Task: estimate the PBE0-D3(BJ)//ωB97X-D3(BJ) result for the gas-phase dissociative electron attachment e⁻ + Et2S2 → CH3CH2SSCH2 + CH3⁻ (parent molecule: diethyl disulfide) (remark: not checked against measurements).
Answer: thermochemical threshold at 0 K 3.55 eV

Q: What does HSE06 on r2SCAN+rVV10 geometries give for a 5-layer stack of MoS2 in AbA BcB AbA BcB CbC stacking (site order: bottom to top, uppercase = anion) (remark: not checked against measurements)?
A: The VB edge position at Γ relative to E_vac on the upper side is -5.775 eV, the layer 1 contribution to the VBM (layers counted from the bottom) is 6 %, the layer 2 contribution to the VBM (layers counted from the bottom) is 27 %, the layer 3 contribution to the VBM (layers counted from the bottom) is 36 %, the layer 4 contribution to the VBM (layers counted from the bottom) is 26 % and the layer 5 contribution to the VBM (layers counted from the bottom) is 6 %.

Task: estimate the rev-vdW-DF2//r2SCAN+rVV10 result for an inhibitor layer of diethyl disulfide (bound by Et2S2 → 2 C2H5S*) on clean Mo(110) surface (supercell area of 1.54 nm²) (remark: r2SCAN+rVV10 missed its lab check on layers' densities and losses).
Answer: full-layer coverage, until sites run out or further molecules gain over 2.1 eV less than the first 2.6 molecules per nm²

Task: estimate the DFT (r2SCAN) result for the vacancy-H pair (V_O–H_i) in α-quartz silicon(IV) oxide in P3221, #154 (net charge +1 e) (remark: such values missed their lab check; the frozen core may make Si's shifts 10 to 20% too large).
Answer: Si 2p binding energy shift relative to defect-free bulk in the initial-state approximation (single atom 1.9 Å from the defect centre) 1.85 eV, Si 2p binding energy shift relative to defect-free bulk in the initial-state approximation (single atom 2.6 Å from the defect centre) 0.05 eV, Si 2p binding energy shift relative to defect-free bulk in the initial-state approximation (single atom 3.1 Å from the defect centre) 0.93 eV, initial-state Si 2p core-level binding-energy shift relative to the perfect crystal (single atom 3.4 Å from the defect center, lower value of the 2 inequivalent sites at that distance) 0.82 eV, initial-state Si 2p core-level binding energy shift relative to the pristine crystal for an atom 3.4 Å from the defect center (higher value of 2 inequivalent site types at that distance) 0.98 eV and mean initial-state Si 2p binding energy shift of 2 atoms at 4.8 Å from the defect centre, relative to the pristine crystal 1.71 eV

Q: What does DFT (r2SCAN) give for non-defect O atom near the interface of a-InGaZn4O7 with an a-Al2O3 overlayer (5.1 Å into the amorphous Al2O3 from interface 2, total charge +1, reaction: O-H → H on another O, sought towards the channel's middle) (remark: one path at one site in one model; the products have a lower arrangement; only H's modes are counted; not checked against measurements)?
A: The ZPE correction to Ea,fwd with ordinary hydrogen (protium) is -0.112 eV, the change in forward barrier height due to zero-point energy, deuterated is -0.079 eV, the zero-point vibrational energy correction to the reverse activation barrier, ordinary hydrogen (¹H) is -0.125 eV, the ΔE_ZPE,rev (D) is -0.088 eV, the ZPE correction to the reaction energy (H) is 0.012 eV and the difference in zero-point energy between products and reactants, with deuterium is 0.009 eV.

Task: estimate the RPBE//r2SCAN+rVV10 result for the reaction Si3H8(g) + H* → Si2H5* + SiH4(g) (exchange with a surface group; the molecule's Si atom gives one of its own H atoms to the leaving group, and takes the surface's) at a surface Ge atom on H-covered Ge(111) (1.25 nm² cell) (remark: not checked against measurements).
Answer: activation barrier from the adsorbed state 1.74 eV, ΔETS with reactants at infinite separation as reference 2.03 eV, reverse activation energy from the adsorbed products 2.01 eV and overall kinetic barrier for reaction and desorption (largest cumulative climb between any state and a later one) 2.03 eV

Task: estimate the r2SCAN+rVV10//rev-vdW-DF2 result for AlCpCl2 adsorbed on Al/Co-terminated CoAl(110) (remark: the same calculation in rev-vdW-DF2 missed its lab check; the slab's lower magnetic state isn't used).
Answer: adsorption energy, with more negative values meaning stronger binding -3.64 eV and formation energy w.r.t. Al(s) + CH4(g) + HCl(g) + H2(g) 0.58 eV

Q: What does PBEsol ΔSCF on r2SCAN+rVV10 geometries give for a surface Ir atom (bonded to H and 9 Ir; 1.2 Å below the adsorbate-free surface's top heavy atom) beside reacted SiH4 (split into SiH2 (on Ir and O) and 2 × H (on Ir)) on p(2×2)-O/Ir(111) (0.25 ML, fcc hollow) (at a coverage of 0.98/nm²) (remark: its lab check passed, but had no case like this; other products may be lower)?
A: The iridium 4f7/2 electron binding energy below the Fermi level after calibration against a single experimental peak is 60.17 eV and the Ir 4f7/2 BE shift from the substrate signal is -0.64 eV.

Task: estimate the LAK + Landauer transport result for fcc-Cu(111)/rs-TaN(111)/fcc-Cu(111) with an Ta-terminated, 15-atomic-layer TaN film (stack listed bottom to top, 13:9:13 surface unit cells, maximum strain 1.5%, twist between close-packed rows of successive crystals 14° then 14°, leads twinned) (remark: the same calculation in r2SCAN missed its lab check on sharp joins of pure metals; an idealized interface).
Answer: specific resistance (resistance × area) 4.08 fΩ m², mean electron reflectance 82.0 % and area-normalized Landauer conductance 0.2011 ×10¹⁵ S/m²

Task: estimate the r2SCAN+rVV10 result for the reaction Hf-O + HCl → Hf-Cl + H-O of one molecule with one Hf-O bond in amorphous HfSiO4 (at one 2.16 Å bond picked as typical, with the attacked Hf bonded to 7 O, and the leaving O to 1 Si and 2 Hf at angles of 91° and 137° to the bond, in the product) (remark: a learned potential made the glass; the attacked bond doesn't fully break).
Answer: interatomic distance from the attacked Hf center to the leaving-group O 2.47 angstrom, Hf–Cl_mol distance at the attacked Hf 2.64 angstrom, distance of the transferred hydrogen atom from the molecule's chlorine atom 1.71 angstrom and leaving O–transferred H separation 1.06 angstrom

Task: estimate the r2SCAN+rVV10 result for the reaction Si-OH + NH3 → Si-NH2 + H2O of one molecule with one Si-OH bond in Si36O75H6 model of amorphous SiO2 with a 1:6 OH-to-Si ratio (search over bonds of this kind, lowest result) (remark: barely checked against measurements; the glass is a bond-switching model; probably about 0.2 eV too low, to judge by coupled cluster on molecules).
Answer: energy of the activated complex relative to the free gas and the bare glass 0.81 eV

Q: What does ωB97M-V//ωB97X-D3(BJ) give for gaseous ZrF4(thf) (name: tetrafluoro(tetrahydrofuran)zirconium)?
A: The O 2p component of the MO emptied upon vertical ionization is 60 %, the H 1s component of the MO emptied upon vertical ionization is 22 %, the C 2p component of the MO emptied upon vertical ionization is 14 % and the root-mean-square radius of the orbital emptied on vertical ionisation is 1.5 angstrom.

Q: What does DFT (r2SCAN) give for a Ga atom (bonded to 4 O; 3.92 Å from the defect) at an O vacancy holding one H (charge -1; as H on metal; the missing O was bonded to 1 In, 1 Ga and 2 Zn; nearest metals Zn at 1.8 Å, In at 2.0 Å, Ga at 2.2 Å, Zn at 2.3 Å and In at 3.4 Å) in InGaZnO4 quenched into the amorphous state at 270 K ps⁻¹ (remark: such values missed their lab check; a learned potential made the glass; it may ionize in a larger cell; metals trap two of the electrons, and in HSE06 such forms are almost never as stable as charge +1; includes a lasting rearrangement of the glass; the sign means little, as η is near 1)?
A: The ⁷¹Ga QCC (C_Q) is -14.5 MHz and the quadrupole asymmetry parameter η is 0.94.

Q: What does rev-vdW-DF2//r2SCAN+rVV10 give for the reaction Si-H* + InMe3 → Si-InMe2* + CH4 (ligand exchange on a hydrogen-ended surface) on H-passivated Si(100)-(2×1), each dimer atom bonded to one H (surface supercell of 1.18 nm²) (remark: not checked against measurements)?
A: The binding energy before reaction (negative if bound) is -0.44 eV, the energy change on going from the separated reactants to the separated products is -1.20 eV, the reaction energy to the adsorbed product state, referenced to the separated reactants, before desorption is -1.34 eV and the energy needed to release the adsorbed product into the gas phase is 0.14 eV.

Task: estimate the ωB97M-V result for the gas-phase reaction SbH2Cl → SbH + HCl (remark: the program warned about an electronic state).
Answer: modulus of the imaginary harmonic frequency of the transition structure 330 cm^-1, breaking Sb-H bond length in the transition state 2.109 angstrom, breaking Sb-Cl bond length in the transition state 2.709 angstrom and length of the incipient Cl-H bond at the first-order saddle point 1.392 angstrom

Task: estimate the DFT (LDA) result for Ge:ZrO2, tetragonal P42/nmc, 6.25% cation-site substitution, dopants ordered into adjacent cation planes in turn perpendicular to the polar-phase c axis (no external stress, supercell composition Zr30Ge2O64) (remark: the same calculation in r2SCAN+rVV10 missed its lab check).
Answer: energy relative to the polar o-phase (Pca2_1) -42.1 meV per formula unit